First-principles data

r²SCAN predicts that Ba3SrBiO6 (R-3) has a bulk over shear modulus of 2.13, a longitudinal sound speed of 4.40 km/s, a transverse sound speed of 2.36 km/s, a mean sound speed of 2.64 km/s, a Debye temperature of 297 K and a minimum lattice thermal conductivity of 0.73 W/(m K).

r²SCAN predicts that Ir2LaNbTa (I-4m2) (remark: metallic, and in good metals electrons carry most of the heat) has a bulk over shear modulus of 2.80, a longitudinal sound speed of 4.32 km/s, a transverse sound speed of 2.13 km/s, a mean sound speed of 2.39 km/s, a Debye temperature of 257 K and a minimum lattice thermal conductivity of 0.62 W/(m K).